Calculated properties

Ba3ZrTi2O9 in Cmm2 by DFT-PBE -> calculated smallest valence-to-conduction band gap at the same k-point 2.409 eV